First-principles data

When Ag2GaAlS4 in C2, #5 is calculated with SevenNet-l3i5+D3(BJ) (machine-learned potential), the volume is 21 Å³/atom.
When Bi2RuFeO6 in R3, #146 (+3.6% [0001] uniaxial strain) is calculated with r2SCAN, the magnetic moment is 0.5 μB/atom.
We ran LAK on tetragonal perovskite monostrontium ruthenate in I4/mcm, #140 and found that its magnetic moment is 0.4 μB/atom. As measured, SrRuO3 (GdFeO3-type orthorhombic perovskite, Pnma) has a saturation moment per atom of 0.32 μB (approximate).
When InPbS in R-3m, #166 (external pressure of 2 GPa) is calculated with LDA, the volume is 26 Å³/atom.